Computed values

Calculations on an O vacancy–H complex in the interface region of Al2O3 on the Ga-terminated (001) surface of GaAs (0.1 Å into the amorphous Al2O3 from interface 1, the upper cation-terminated (001) face of GaAs against Al2O3) with DFT-HSE06 (remark: one site in one model; includes a wider rearrangement of the stack; a lower structure may be missing; not checked against measurements) yield an energy gain on capture of a neutral H atom from vacuum (Fermi level at the GaAs conduction-band minimum, positive if exothermic) of 2.01 eV.